First-principles data

| Compound | Symmetry | System | experiment | Method | Remark | Result |
|---|---|---|---|---|---|---|
| MgY2Se3 (110) | No. 139 | 11.2-Å-thick slab | - | HSE12s | - | density of electronic states g(E) within roughly 0.2 eV on either side of the Fermi level 0.347 states/eV per atom |
| BaSrCaRuO6 | No. 216 | - | - | HSEsol | not the ground state | atomic volume 13.7 Å³/atom |
| Hf2CSi | No. 194 | neutral v_{Hf}, 32-atom cell, chemical potentials of the pure elements | - | PBEsol | doubtful | formation enthalpy 5.26 eV |
| MoPt2 | No. 71 | - | - | HSEsol+SOC | - | density of electronic states g(E) within roughly 0.2 eV on either side of the Fermi level 0.509 states/eV per atom; mean carrier speed at the Fermi energy 5.954 10⁵ m/s |
| IrNi5 | C2/m | - | - | HSE06 | - | theoretical energy band gap 0.00 eV |
| Pt3Ni (100) | No. 139 | 3.8-Å-thick slab | - | PBEsol | - | theoretical energy band gap 0.00 eV |
| LaPd2Zn2 | Fmmm | - | - | r²SCAN | - | atomic volume 19.4 Å³/atom |
| Ti4MoC4 | I4/m | (001) surface, 6.5 Å film | - | r2SCAN+SOC | - | surface energy σ 1.81 J m-2 |
| La2Pd6Zn | No. 164 | - | - | PET-OMAD-S (machine-learned potential) | - | atomic volume 18.6 Å³/atom |
| AlB2-type YSi2 | - | Sn_{Si}, 1/16 substitution | - | SCAN | - | density of electronic states g(E) within roughly 0.4 eV on either side of the Fermi level 0.493 states/eV per atom |
| YbZn11 | No. 141 | In_{Zn} (site 1 of 3), 1/22 substitution | - | HSE06 | - | density of electronic states g(E) within roughly 0.4 eV on either side of the Fermi level 0.185 states/eV per atom |
| InGa3AsSb3 (010) | No. 8 | 5.5-Å-thick slab | - | r²SCAN | doubtful | electron work function 4.51 eV |
| MgSeO4 | I-4 | (100) surface, 8.1 Å film | - | LDA | - | surface energy σ 0.33 J m-2 |
| RuCoNi2Al4 | No. 123 | In_{Ru}, 1/4 substitution | - | PBEsol | - | density of electronic states g(E) within roughly 0.4 eV on either side of the Fermi level 0.494 states/eV per atom; degree of spin polarisation around EF -3.71 %; total spin moment per cell 1.961 μB; largest atomic spin magnetic moment 0.507 μB |
| BaPdP | I41md | - | - | HSE12 | - | density of electronic states g(E) within roughly 0.2 eV on either side of the Fermi level 0.431 states/eV per atom |
| Li2PdI6 | - | K substituting for Li in a sheet, 1 in 8 | - | r²SCAN | - | ionization energy 6.49 eV |
| Ba3SiS5 | P-43m | - | - | HSE06+BSE | - | R(589 nm) 16.72 %; optical constant n at 589 nm 2.384 |
| K2MgGeSe4 | - | (100) slab, roughly 12 angstroms thick, using the ordered phase's crystallographic axes, outermost selenium atoms replaced by tellurium | - | HLE17 | - | theoretical energy band gap 1.84 eV |
| Sb2STe2 | R-3m | sheet, 2 layers | - | HSE06+D3 | - | theoretical smallest direct gap 0.873 eV; hole effective mass (harmonic mean over directions) 0.456 m₀ |
| C40 TiSi2 | P6222 | (0001) surface, 4.4 Å film | TiSi2 (Fddd): work function = 3.95 eV | PBEsol | - | electron work function 4.08 eV |
| PbCd3S3Se | No. 8 | - | - | PBEsol | - | a-axis length 28.56 angstrom; cell length b 4.245 angstrom; c-axis lattice parameter 7.512 angstrom |
| CoCu2Al (11-20) | No. 160 | 5.2-Å-thick slab | - | HSE06 | - | theoretical energy band gap 0.00 eV |
| VRhSb | F-43m | (110) surface, 4.2 Å film | - | PBEsol | - | ⟨dNN⟩ 2.403 angstrom; slab thickness between the outermost nuclei 2.671 angstrom; shortest interatomic distance 2.299 angstrom |
| Ba2Nb2O7 | C2/m | (110) surface, 12.4 Å film | - | HSE06 | - | E_vac − E_CBM 1.55 eV |
| Ca3N | No. 193 | C_{N}, 1/6 substitution | - | MACE-MPA-0 (machine-learned potential) | - | substitutional energy 3.24 eV |
| MgAgInTe3 | No. 1 | - | - | GW (G₀W₀@r2SCAN) | - | theoretical energy band gap 1.30 eV |
| ordered Sn0.5Ge0.5 (0001) | No. 194 | slab thickness 14.1 Å, H-passivated | - | PBEsol | - | density of electronic states g(E) within roughly 0.2 eV on either side of the Fermi level 0.026 states/eV per atom |
| CoPtIr2Ge2Si6 | No. 6 | - | - | r²SCAN | - | average distance from Co to its 8 nearest neighbors 2.350 angstrom; average distance from Pt to its 8 nearest neighbors 2.513 angstrom |
| MnCoSb | No. 225 | Bi_{Sb} (site 1 of 2), 1/8 substitution | - | HSE06 | - | density of electronic states g(E) within roughly 0.4 eV on either side of the Fermi level 0.412 states/eV per atom; degree of spin polarisation around EF -12.40 %; total spin moment per cell 42.91 μB; largest atomic spin magnetic moment 4.418 μB |
| CrAl3 | - | (0001) slab, approx. thickness 9 Å, In instead of the outermost Al | - | PBEsol | - | ⟨dNN⟩ 2.630 angstrom; vertical height h between the lowest and highest atoms 7.701 angstrom; distance from a substituted site to the nearest host atom in the film 2.798 angstrom |
| 2H epsilon-GaSe | - | Hf_{Ga} (site 1 of 2), 1/16 substitution | - | rVV10 | doubtful | total spin moment per cell 0.110 μB; largest atomic spin magnetic moment 0.037 μB |
| BaLa2S4 | I-42d | Sb substituting for S, 1 in 16 | - | HSE06 | doubtful: it includes the strain energy of another functional's geometry | substitutional energy 3.51 eV |